{"compound": "Y4N3", "space_group": "R-3m", "system": "at 4 GPa", "method": "GGA-PBEsol", "mean atomic volume [Å³/atom]": 16.3}
{"compound": "Rb2PtF6", "space_group": "P-3m1", "method": "PET-MAD-S 1.6 (machine-learned potential)", "mean atomic volume [Å³/atom]": 16.2}